PET-OMAD-S (machine-learned potential) run on ZrPtCuAl (F-43m) finished: elastic tensor component C11 = 173.2 GPa, elastic tensor component C12 = 144.2 GPa, elastic tensor component C44 = -0.78 GPa
PET-MAD-S 1.6 (machine-learned potential) run on Fr3K2AgSb2 (R-3m) finished: elastic tensor component C11 = 32.87 GPa, elastic tensor component C12 = 14.74 GPa, elastic tensor component C13 = 8.65 GPa, elastic tensor component C33 = 37.72 GPa, elastic tensor component C44 = 0.55 GPa